First-principles data

Calculations on substitutional Fe on the Mo site with an adjacent H adatom in freestanding single-layer 2H-MoS₂ with r²SCAN+rVV10 yield a ground-state charge for electron chemical potential at midgap of 0.00 e. With TASK, we obtain for interstitial C at the interfaces of SiO₂ with both polar surfaces of 4H-SiC (2.2 Å deep in a-SiO₂ on C-face 4H-SiC (0001̄), interface 2, bonded to 2 O and 1 Si in charge state +2, to 1 O and 2 Si in charge state -2) (remark: one site in one model; includes a wider rearrangement of the stack; the same calculation in HSE06 missed its lab check) a Fermi level above the 4H-SiC VBM at which charge states +2 and 0 have equal formation energy of 0.21 eV. With HSE06-D3(BJ)//r²SCAN+rVV10, we obtain for the etch step (*Si)(*SiF)2SiF + F(g) → (*SiF)2SiF2 + *Si• (F• breaking the Si-Si back bond) on mono-F-terminated Si(110), one F per top-layer Si (1.25 nm² supercell) (remark: not checked against measurements) a product energy with respect to the separated reactants of -3.32 eV. With r²SCAN+rVV10, we obtain for ZrO₂ in the tetragonal P42/nmc structure with Gd replacing 6.25% of the cations, charge-balanced by vacancies on 1.56% of the O sites (in-plane cell vectors of the polar phase's (001) plane scaled by -2% biaxial strain, own orientation of lowest energy, one special quasi-random Zr₃₀Gd₂O₆₃ cell) (remark: not checked against measurements) a mean electronic dielectric constant of 5.06. Calculations on the band of the Si-O stretch of OH bonded to Si (mixed with the motion of the slab's own bonds; one mode per cell) at the reacting site before the step O-H* + HfCl4 → O-HfCl3* + HCl on dried amorphous SiO₂ with strained, exposed Si sites and 1.4 free OH/nm² (1.5 nm² surface cell) with r²SCAN+rVV10 (remark: such values missed their lab check in r2SCAN+rVV10; one small patch, and a learned potential made the glass) yield a harmonic vibrational frequency of 955 cm^-1 and a vibrational wavenumber in the harmonic approximation with hydrogen exchanged for deuterium of 933 cm^-1. Calculations on the Ga_In defect in bixbyite diindium trioxide (charge +1, spin 1/2, on the In site with 6 O at a mean 2.18 Å, about C1 symmetry, nucleus: In with 5 O at 2.09 to 2.19 Å, 2.54 Å from the atom with the most spin) with HSE06 hybrid DFT (remark: the isotropic part lacks core polarization) yield a ¹¹⁵In HFC tensor principal value closest to zero of -221 MHz, a principal ¹¹⁵In hyperfine coupling constant of intermediate magnitude of -225 MHz and a largest-magnitude principal component of the indium-115 hyperfine interaction of -230 MHz. Calculations on a Si dangling bond back-bonded to three Si atoms near the interface of a Si(001)/SiO₂/HfO₂ stack (0.4 Å into the Si from interface 1, the upper (001) face of Si against SiO2, total charge +1, reaction: Si-H + H on an anion → bare Si + H2) with HISS (remark: one path at one site in one model; the same calculation in HSE06 missed its lab check) yield a saddle-point energy measured from the separated neutral dangling bond, H₂ in vacuum and a hole at the valence band maximum of silicon of 0.72 eV. Calculations on the gas-phase dissociative ionization e⁻ + CdI → Cd⁺ + I + 2 e⁻ with CCSD(T)//ωB97X-D3(BJ) (remark: not checked against measurements) yield a 0 K thermochemical limit for the reaction of 9.82 eV. With HSE06 on r²SCAN geometries, we obtain for an O atom (bonded to 1 Ga and 3 Zn; 2.78 Å from the defect) at an O vacancy holding one H (charge +1; as H on metal; the missing O was bonded to 1 In, 1 Ga and 2 Zn; nearest metals Zn at 1.6 Å, In at 2.0 Å, Ga at 2.5 Å, Zn at 3.1 Å and Zn at 3.3 Å) in amorphous In-Ga-Zn oxide (In:Ga:Zn = 1:1:2) (remark: such values missed their lab check; a learned potential made the glass; includes a lasting rearrangement of the glass) a ¹⁷O quadrupole coupling C_Q (eQV_zz/h) of 2.64 MHz. With r²SCAN+rVV10, we obtain for perovskite-type SrTiO₃ in which barium replaces 1 of the strontium atoms in 4 formula units (Pm phase under (111) epitaxial strain of -2%) (remark: not checked against measurements; for one orientation of the dopants) a maximum displacement of oxygen atoms from their ideal sites of 0.05 Å. With ωB97M-V//ωB97X-D3(BJ), we obtain for the gas-phase dissociation SiH2(NCMe)⁺ → SiH(NCMe) + H⁺ (NCMe: acetonitrile) (remark: not checked against measurements) a ΔE of dissociation at 0 K of 9.86 eV. With DFT (PBEsol), we obtain for perovskite CaTiO3 with 4 Sn for Ti in 8 formula units (one quasi-random cell, stress-free, space group P1, pseudocubic axes a ≤ b ≤ c) (remark: the same calculation in r2SCAN+rVV10 missed its lab check; the cell is polar, so this may be a frozen ferroelectric's response) a soft phonon frequency for polarization along a of 111 cm^-1, a soft-mode wavenumber along b of 265 cm^-1, a wavenumber of the soft transverse optical phonon polarised along c of 136 cm^-1, a soft-mode fraction of the ionic dielectric constant along a of 0.46, a soft-mode dielectric strength normalised to the sum over all polar phonons (E ∥ b) of 0.09 and a c-axis soft-mode contribution normalized to the c-axis ionic dielectric constant of 0.09. With r²SCAN+rVV10, we obtain for a surface Al atom (bonded to 6 Ni and 2 Al, and to Cl of the adsorbate; 0.2 Å above the adsorbate-free surface's top heavy atom; one of 4 alike) beside intact adsorbed WCl5 on clean NiAl(110) (at a coverage of 1.08/nm²) a minimum bond distance r_min(Al–Ni) of 2.49 Å, a longest Al–Ni bond length of 2.64 Å, a shortest Al–Al bond length of 2.86 Å, a largest bonded Al–Al distance of 2.90 Å and a substrate–adsorbate bond distance d(Al–Cl) of 2.33 Å. With r2SCAN meta-GGA, we obtain for the V_P defect in zinc-blende indium monophosphide (space group F4̄3m) (charge +1, atom: P with 4 In at 2.52 to 2.59 Å, 4.2 Å from the defect) (remark: the vacancy's electrons may be shared out unevenly) a P Bader charge q (ground state) of -0.81 e and a change in P Bader charge relative to the perfect crystal of 0.01 e. With optB88-vdW//r²SCAN+rVV10, we obtain for MoCl5 adsorbed on a full inhibitor layer of acetic acid (bound by AcOH → C2H3O2* + ½ H2; 6.8 per nm²), less one molecule per cell, on clean cobalt (0001) surface (surface cell area 1.47 nm²) (remark: not checked against measurements; it binds more strongly between the inhibitors; the adsorbed precursor is ionized, so this holds only at about one per cell) an adsorption energy of the intact molecule, negative when bound of -1.72 eV. With rev-vdW-DF2, we obtain for Rh(CH3C(O)CHC(CH2)O)(acac)2 adsorbed on Si-terminated MnP-type RhSi(011) (axes b < a < c) (acac: acetylacetonate) a d_min(Rh–Si), adsorbate Rh to surface Si of 2.40 Å, a d_min(C–Si), adsorbate C to surface Si of 1.97 Å, a d_min(O–Si), adsorbate O to surface Si of 1.72 Å, a r_max(C–C), adsorbate-internal bonds of 1.51 Å, a r_max(Rh–O), adsorbate-internal bonds of 2.07 Å and a r_max(C–O), adsorbate-internal bonds of 1.35 Å. With r²SCAN+rVV10, we obtain for the reaction Ga(hfac)2* + F* + Hhfac(g) → Ga(hfac)3* + HF(g) at a top Ga atom (originally bonded to 3 F and 2 O) on (010) surface of fluorinated β-Ga₂O₃, 11.6 F atoms/nm² (1.37 nm² supercell) (remark: not checked against measurements; a state may be metastable; crowded by its periodic images; the surface is metastable, as it has a lower form) a reaction energy of ligand uptake of 0.74 eV. Calculations on interstitial Al in Al3Ta (space group I4/mmm) (D022 structure) with r2SCAN meta-GGA (remark: not checked against measurements) yield a saddle-point volume minus initial-state volume for a jump along c of 4.7 Å³, a Vineyard attempt frequency along c of 4.0 THz and an unstable-mode frequency (magnitude) at the saddle point for diffusion along [001] of 4.3 THz. Calculations on the aqueous conversion of [Hf(NH2O)(OH)3(H2O)2] (distorted pentagonal bipyramidal, singlet, ligand bound by 1 O on N and 1 amine N) to [Hf(NH2O)(OH)3(H2O)] (trigonal prismatic, singlet, ligand bound by 1 O on N and 1 amine N) (balanced by liquid water; ligand, in any protonation state: hydroxylamine) with PBE0-D3(BJ)/SMD//B3LYP-D4 with no outer waters (remark: not checked against measurements) yield a ΔG° at 25 °C of 1.3 kJ mol⁻¹. Calculations on an O atom (bonded to 4 In; 2.63 Å from the defect) at interstitial H (charge -1; as a hydroxyl; nearest metals In at 2.4 Å, In at 2.6 Å, In at 2.6 Å, In at 2.9 Å and In at 3.0 Å) in amorphous In-Zn oxide (In:Zn = 5:1) with r2SCAN meta-GGA (remark: not checked against measurements; a learned potential made the glass; it may ionize in a larger cell; metals trap two of the electrons, and in HSE06 such forms are almost never as stable as charge +1; includes a lasting rearrangement of the glass; without the cell's charged background, about 0.2 eV higher per unit of positive charge; with the core hole its sign may differ) yield an initial-state ΔBE(O 1s) vs. the O mean in the defect-free film of -0.02 eV and an initial-state O 1s core-level binding energy shift relative to the same atom in the defect-free structure of -0.42 eV. Calculations on the reaction Rh(acac)(CO)2(g) + Al(C2H5)3(g) → RhAl(s) + CH3CCC(CH3)O(g) + CH3CHO(g) + 2 C2H4(g) + 2 CO(g) + 2 H2(g) (acac: acetylacetonate) with optB88-vdW//rev-vdW-DF2 (remark: this method missed its lab check, putting depositions too far uphill) yield an electronic energy of reaction of 4.02 eV, a reaction free energy ΔG(T = 200 °C, pi = 1 bar for each gas) of -0.75 eV, a reaction free energy ΔG(T = 300 °C, pi = 1 bar for each gas) of -1.60 eV and a reaction free energy ΔG(T = 400 °C, pi = 1 bar for each gas) of -2.44 eV. With r²SCAN+rVV10, we obtain for the reaction RuO4 → RuO4* (in which the surface's Si-N bond parts) on amorphous Si₃N₄ with 4.3×10¹⁴ cm⁻² NH₂ and 4.3×10¹⁴ cm⁻² NH (surface cell area 1.16 nm²) (remark: not checked against measurements; its edge-sharing tetrahedra may be unusually reactive; its electronic state is in doubt; one patch of a glass that a learned potential made; the slab has a lower form) a reaction energy before product desorption, relative to the separated reactants, with the surface annealed of -1.44 eV. With HSE06 on r²SCAN geometries, we obtain for an H atom (of a hydroxyl; nearest O at 1.002 and 1.73 Å; its O has Zn at 2.03 Å (which has 4 O), Zn at 2.11 Å (5 O), In at 2.28 Å (5 O)) at interstitial H (charge +1; as a hydroxyl; nearest metals Zn at 2.4 Å, Zn at 2.5 Å, Zn at 2.7 Å, Ga at 2.9 Å and In at 2.9 Å) in In-Ga-Zn oxide (amorphous, 1:3:6 metal atomic ratio) (remark: such values missed their lab check, which had only other elements; a learned potential made the glass) a ²H quadrupole coupling constant C_Q of 0.193 MHz and a quadrupolar asymmetry of 0.04. With r2SCAN meta-GGA, we obtain for an O atom (bonded to 1 Ga and 2 Zn; 2.93 Å from the defect) at interstitial H (charge -1; as H on metal; nearest metals Zn at 1.7 Å, In at 1.9 Å, Ga at 3.1 Å, Ga at 3.4 Å and Zn at 3.4 Å) in low-density amorphous InGaZnO₄ (5.53 g/cm³) (remark: not checked against measurements; a learned potential made the glass; usually not the lowest form at this charge; without the cell's charged background, about 0.2 eV higher per unit of positive charge; with the core hole its sign may differ) an initial-state ΔBE(O 1s) vs. the O mean in the defect-free film of -0.64 eV and an initial-state O 1s core-level binding energy shift relative to the same atom in the defect-free structure of -0.17 eV. Calculations on a Zn atom (bonded to 4 O; 2.35 Å from the defect) at an O vacancy (charge +2; the missing O was bonded to 1 Ga and 2 Zn; nearest metals Zn at 2.0 Å, Ga at 2.1 Å, Zn at 2.3 Å, In at 3.5 Å and Ga at 3.6 Å) in In-Ga-Zn oxide (amorphous, 4:2:3 metal atomic ratio) with LAK on r²SCAN geometries (remark: such values missed their lab check; a learned potential made the glass) yield a ⁶⁷Zn NQCC (C_Q) of 40.7 MHz. Calculations on a single Mo atom adsorbed on Ru(0001) with DFT (PBEsol) (remark: the same calculation in r2SCAN+rVV10 missed its lab check on barriers) yield a hopping barrier along the easiest diffusion direction of 0.594 eV. With rev-vdW-DF2, we obtain for an overlayer of SiH on Si-terminated TaSi₂(101̄2) (supercell area of 1.53 nm²) a work function for an areal density of 5.9 adsorbates per nm² of 4.56 eV, a q_Bader per adsorbate (average, 5.9 nm⁻²) of -0.16 e, a work function for an areal density of 9.8 adsorbates per nm² of 4.33 eV and a q_Bader per adsorbate (average, 9.8 nm⁻²) of -0.12 e. Calculations on the Fᵢ defect in niobium trialuminide (NbAl₃) (space group I4/mmm) (energetically preferred site, F with 2 Al and 1 Nb neighbors, referenced to F₂ gas) with r²SCAN+rVV10 on rescaled r²SCAN geometries (remark: not checked against measurements) yield a solution energy E_sol excluding zero-point energy of -0.77 eV and a solution energy with zero-point vibrational energy (ZPVE) evaluated at the r2SCAN level of -0.73 eV. With PBEsol ΔSCF on r²SCAN+rVV10 geometries, we obtain for a Cl atom (bonded to Si, and to Al of the surface; one of 2 alike) of intact adsorbed SiH2Cl2 on clean AlN(101̄0) (at a coverage of 1.08/nm²) (remark: its lab check passed, but had no case like this; at best metastable, as a reacted form is lower) a Cl 2p3/2 core ionization energy (relative to the vacuum level of the surface with no adsorbate, calibrated using one experimental peak) of 206.37 eV. Calculations on the P_Sr defect in cubic strontium titanium trioxide (space group Pm3̄m) with DD-RSH-CAM yield a (3+/+) CTL above the VBM of 3.18 eV and a (3+/+) CTL below the CBM of 1.09 eV. Calculations on wurtzite AlN with Ca on 16.7% of the cation sites and Zr on 16.7% of the cation sites (stress-free, one quasi-random Al32Ca8Zr8N48 cell) with r²SCAN+rVV10 (remark: not checked against measurements) yield a unit-cell dimension a of 3.306 Å and a unit-cell edge c of 5.147 Å. With harmonic transition-state theory on rev-vdW-DF2, we obtain for dissociation of adsorbed Ti(C₂H₅)(CH₃)Cl₂ into Ti(C₂H₄)(CH₃)Cl₂* and H* on Al-terminated Al₃Ti(110) (remark: this method missed its lab check on barriers; further bonds break past the saddle) a log10 of the forward rate coefficient in s⁻¹ at 200 °C of 2.8, a log10 of the forward rate coefficient in s⁻¹ at 300 °C of 4.6, a log10 of the forward rate coefficient in s⁻¹ at 400 °C of 5.9 and a log10 of the site-normalized backward rate constant in s⁻¹ at unit coverages, 300 °C of 7.0.